compound; symmetry; system; expt.; method; result
phoenicochroite (CrPb2O5); -; -; -; G0W0 from r²SCAN; "complexity factor of the holes by G0W0 2.7; hole mass by G0W0, in the lightest direction 1.50 mₑ; assured complexity factor of the holes by G0W0 2.7; assured density-of-states mass of the holes by G0W0 4.47 mₑ"
tetragonal Nb9ZrBa4O18; No. 139; -; -; Meep, on r²SCAN; "wire-grid extinction ratio at 365 nm 12.6 dB; wire-grid transmittance at 365 nm 66 %"
rhombohedral Mn2Ba3O8; No. 166; -; density = 5.25 g/cm³; DFT (r2SCAN); "density 5.34 g/cm³; energy above competing phases -62 meV/atom; cohesive energy 5.28 eV/atom"
tetragonal CdRu3Nb2; No. 123; -; -; DFT (r2SCAN); "density 10.32 g/cm³; energy above competing phases -13 meV/atom; cohesive energy 5.73 eV/atom; states at Fermi level 0.23 per eV per atom"
TiB; Pnma; -; -; Meep, on r²SCAN; "wire-grid extinction ratio at 365 nm 32.4 dB; wire-grid transmittance at 365 nm 65 %"
orthorhombic Bi2GaBa; No. 63; -; -; DFT (r2SCAN); "ratio of the second-greatest to the greatest of the three principal plasma energies 0.92; share of sunlight that a flat surface absorbs 50 %; transmittance of daylight through a film 10 nm thick 46 %; plasmonic quality −ε1/ε2 at 633 nm 0.00; reflectance at 633 nm 40 %; contrast of the reflectance between polarisations at 633 nm 13 points"
Na2Sn2Se5; Pbca; (010) surface; -; DFT (r2SCAN); surface energy 0.26 J/m2
monoclinic Cr2Ho2C3; No. 12; -; -; DFT (r2SCAN); volume 13.2 Å³/atom
tetragonal In2ZnGeN4; No. 121; -; -; Boltzmann equation in r²SCAN; "share of the lattice thermal conductivity that is tunnelling between modes at 300 K by the Boltzmann equation in r2SCAN 0.37 %; ratio of the best direction's lattice thermal conductivity to the worst's at 300 K by the Boltzmann equation in r2SCAN 1.00; lattice thermal conductivity in its worst direction at 300 K by the Boltzmann equation in r2SCAN 38.94 W/(m K); mean width of the phonons, as a share of their frequency, at 300 K by the Boltzmann equation in r2SCAN 0.76 %; mean lattice thermal conductivity at 300 K by the Boltzmann equation in r2SCAN 38.95 W/(m K)"
cristobalite-type BAsO4; -; -; -; DD-RSH-CAM with spin-orbit coupling; calculated band gap 9.50 eV
tetragonal Ga7Cu2Rh; No. 128; -; -; r²SCAN, from the optical spectrum; plasma energy of the free electrons 3.73 eV
cubic Rh2Y; No. 227; (210)-oriented surface; -; DFT (r2SCAN); work function 3.71 eV